DFT results

Calculations on SrIrGa3 (I4mm) with GGA-PBEsol yield a basal-plane ρλ of 10.41 10⁻¹⁶ Ω m², a ρ × λ parallel to the c axis of 18.44 10⁻¹⁶ Ω m², a Poisson's ratio ν_H in the Hill approximation of 0.331, an aggregate compressional wave velocity V_P of 3.760 km/s, a transverse elastic wave velocity in the polycrystal of 1.891 km/s and a θ_D from elastic constants of 232.7 K. Calculations on ordered Rb0.5K0.5ZnP (P-3m1) with GGA-PBEsol (remark: without LO-TO splitting) yield a highest optical phonon frequency at Γ of 322 cm-1. Calculations on Pb3ZnTe4 (C2/m) with PET-OMAD-S (machine-learned potential) yield a mean atomic volume of 30.4 Å3/atom. With GGA-PBEsol, we obtain for AgAuZnGeSe4 (I-4) a mean atomic volume of 24.1 Å3/atom. Calculations on MgRhZn (P-62m) with GGA-PBEsol yield a lowest zone-center optical phonon frequency (negative if imaginary) of 67.94 cm-1. With HSE, we obtain for Nb3Pb (Cmcm) a lowest zone-center optical phonon frequency (negative if imaginary) of -137.5 cm-1. With r²SCAN, we obtain for V2PdCu (P4/mmm) a formation energy per atom of -0.01 eV atom⁻¹. With GGA-PBEsol, we obtain for InAlSb2 (C222) a formation energy per atom of 0.01 eV atom⁻¹. With MACE-MPA-0 (machine-learned potential), we obtain for NiAs-type BaO (P63/mmc) (-2% biaxial strain in the (11-20) plane) a lowest zone-center optical phonon frequency (negative if imaginary) of 81.11 cm-1. With MACE-MPA-0 (machine-learned potential), we obtain for SrH4O2BrCl (Cm) (remark: doubtful: it relaxed to a cell whose proportions differ from the given one's by over 8%) a mean atomic volume of 20.2 Å3/atom. With r²SCAN, we obtain for TiRuSi (P-62m) (in the TiCoSi lattice) a density of states within about 0.2 eV of the Fermi energy of 0.491 states/eV per atom. Calculations on AlBAs2 (Pmn2_1) with r²SCAN yield a theoretical bandgap of 0.69 eV.